1. MoBr3 adsorbed on Si-terminated Mo3Si(110): rev-vdW-DF2 ΔE_ZPE upon adsorption 0.02 eV, net charge of the adsorbed species by Bader analysis -0.78 e, work-function difference between the surface with and without the adsorbate, one adsorbate per 1.35 nm² 0.40 eV, highest harmonic vibrational frequency of the adsorbate 241 cm-1